Computed values

(100)-oriented CrB-type vanadium monoboride surface (space group Cmcm), d$_{slab}$ = 9.0 Å
functional: r²SCAN
surface energy: 4.66 J/m2

Rb3RhH6 (space group Fm-3m)
functional: GGA-PBEsol
mean electron mass: 0.53 m_e

orthorhombic BaS$_3$Sn (space group Pnma)
functional: PET-MAD-S 1.6 (machine-learned potential)
volume: 24.9 Å³/atom

monoclinic GeMg$_2$O$_6$Si (space group Cm)
functional: GGA-PBEsol
remark: doubtful
hole mass (harmonic mean over directions): 1.456 m_e

orthorhombic yttrium monoaluminate, phosphorus-for-oxygen substitution (PO) (4-fold site), dopant: P, 4.17%
functional: r2SCAN+rVV10
computed widest gap near the Fermi level: 3.287 eV
computed gap between filled and empty levels: 1.052 eV

(010)-oriented orthorhombic B$_2$Co$_2$Nb surface (space group Cmc2$_1$), d$_{slab}$ = 19.0 Å
functional: BLYP
remark: doubtful: it includes the strain energy of another functional's geometry
surface energy: 2.66 J/m2

tetragonal Ge$_4$MgPt$_3$Y$_2$ (space group P$\bar{4}$m2), neutral platinum on the germanium site (PtGe) (site 2 of 3), relative to the pure elements, supercell of 30 atoms
functional: GGA-PBEsol
defect formation energy: 0.68 eV

(0001)-oriented hexagonal CsMo$_3$S$_3$ surface (space group P6$_3$/m), d$_{slab}$ = 4.4 Å
functional: LDA
ionization energy: 4.00 eV

barite (barium sulphate), (001) slab, d$_{slab}$ = 3.6 Å
functional: HSE
ionization energy: 7.52 eV

rhombohedral NSc$_2$ (space group R$\bar{3}$m)
functional: HSE
computed band gap: 0.00 eV

orthorhombic yttrium nickelate (YNiO$_3$) (space group Pnma)
functional: HSE
net moment: 0.20 μB/atom

tetragonal O$_5$SiV$_2$ (space group I4$_1$/amd)
functional: TPSSh
remark: doubtful
computed widest gap near the Fermi level: 1.069 eV
computed gap between filled and empty levels: 1.069 eV

orthorhombic PbSe$_4$Sn$_3$ (space group Cmmm)
functional: PET-OMAD-S (machine-learned potential)
volume: 26.8 Å³/atom

tetragonal O$_3$OsPb (space group I4$_1$/amd), neutral lead vacancy (VPb), relative to the pure elements, supercell of 40 atoms
functional: GGA-PBEsol
defect formation energy: 0.76 eV

monoclinic CuFe$_3$Sb$_4$Te$_4$ (space group Pm)
functional: PET-OMat-S (machine-learned potential)
remark: not the ground state
shear modulus (Hill average): 8.49 GPa
Young's modulus (Hill average): 23.68 GPa
highest zone-centre vibration of the computed cell: 215.0 cm⁻¹
energy of mixing from CuSbTe and FeSbTe in the Pnma structure: 4.355 meV/atom
Poisson's ratio (Hill average): 0.395
longitudinal speed of sound in a polycrystal: 2.909 km/s

(001)-oriented monoclinic NbPd$_6$Pt$_2$ surface (space group C2/m), d$_{slab}$ = 11.8 Å
functional: r²SCAN
work function: 4.94 eV

orthorhombic AgBa$_2$Nb$_{13}$O$_{18}$ (space group Fmm2)
functional: vdW-DF
density of states within about 0.4 eV of the Fermi level: 0.330 states/eV per atom

monoclinic CaClO (space group C2/m), 2D sheet, N = 2 layers
functional: HSE06+D3
mean distance to the nearest neighbour: 2.196 Å
height between the outermost atoms: 14.53 Å
mean spacing of the layers: 8.780 Å

orthorhombic Ag$_2$F$_7$GaMg (space group Imma), oxygen-for-fluorine substitution (OF) (next to 1 Ga), on 1 of 28 sublattice sites
functional: GGA-PBEsol
net spin moment of the cell: 1 μB
largest spin moment on one atom: 0.279 μB

(110)-oriented tetragonal CLa$_5$S$_4$ surface (space group I4/m), d$_{slab}$ = 12.9 Å
functional: HSE
computed band gap: 0.00 eV

AlB2-type zirconium boride (space group P6/mmm), aluminum-for-boron substitution (AlB), on 1 of 16 sublattice sites
functional: GGA-PBEsol
substitution energy: 3.38 eV

(10$\bar{1}$0)-oriented trigonal Co$_2$Ga$_2$Ge surface (space group P$\bar{3}$m1), d$_{slab}$ = 10.2 Å
functional: HSE
computed band gap: 0.00 eV

trigonal MgS$_3$Y$_2$ (space group P$\bar{3}$m1)
functional: GGA-PBEsol
remark: without LO-TO splitting
top optical phonon: 349 cm-1

triclinic Al$_3$Co$_6$Ni$_2$Pt (space group P$\bar{1}$), palladium-for-nickel substitution (PdNi), on 1 of 4 sublattice sites
functional: GGA-PBEsol
lattice constant a: 4.429 Å
lattice constant b: 5.069 Å
lattice constant c: 6.715 Å
mean distance from the doped site to its 12 nearest neighbours: 2.577 Å
change in volume per atom: 1.783 %